At the harmonic transition-state theory on rev-vdW-DF2 level, the cleavage of CH3CH2OH* into CH3CH2O* and H* on the (0001) face of ruthenium predosed with 3.1 Me-amd per square nanometre (1.59 nm² cell, Me-amd: N,N'-dimethylacetamidinate) (remark: this method missed its lab check on clean surfaces' barriers; any barrier to entering the layer is left out) shows a log10 of the reactive sticking coefficient at 300 °C, neglecting site blocking by the layer of -5.4.
At the harmonic transition-state theory on rev-vdW-DF2 level, the reaction CH3CH(CH3)OH* → CH3CH(CH2)OH* + H* on Mo(110) precovered with 1.1 PhMe per nm² (1.75 nm² cell) (remark: this method missed its lab check on clean surfaces' barriers; any barrier to entering the layer is left out; may be too fast, as any rise to the separated fragments isn't counted) shows a log10 of the reactive sticking coefficient at 300 °C, neglecting site blocking by the layer of -2.3.
At the harmonic transition-state theory on r2SCAN+rVV10//rev-vdW-DF2 level, bond scission in Ir(CH2CHCH2)(CO)3* to give Ir(CH2CHCH2)(CO)2* and CO* on Ir(211) with a pre-existing NH adlayer of density 7.7 nm⁻² (cell cross-section 1.82 nm^2) (remark: the same calculation in rev-vdW-DF2 missed its lab check on clean surfaces' barriers; may be too fast, as any rise to the separated fragments isn't counted) shows a log10 of the reactive sticking coefficient at 300 °C, neglecting site blocking by the layer of 0.0.
According to harmonic transition-state theory on RPBE//rev-vdW-DF2, the reaction RhH(CO)4* → Rh(CO)4* + H* on Rh(111) (remark: it probably has a faster way to split) has a log10 of the reactive uptake coefficient per gas-surface collision at T = 300 °C of 0.0.